Simulation summary

crystal	space group	case	theory	remark	formation energy E_f [eV]
Ca₉In₄N	P-1, no. 2	Nᵢ⁰, pure-element reservoirs, 28-atom supercell	PET-OMAD-S (machine-learned potential)	-	-1.8
Ir₂Cu₃Al₅	C2/m, no. 12	Irᵢ⁰, pure-element reservoirs, 30-atom supercell	HSE06	doubtful: it includes the strain energy of another functional's geometry	-1.1
trigonal barium disilicide	P-3m1, no. 164	Hᵢ⁰, 27-atom cell, Ba-rich growth conditions	LDA	doubtful: it includes the strain energy of another functional's geometry	-0.3
Ga4Al4Se7S	P3m1	neutral Ga vacancy (site 4 of 4), 48-atom cell, from the pure elements	r2SCAN+D3(BJ)	-	2.0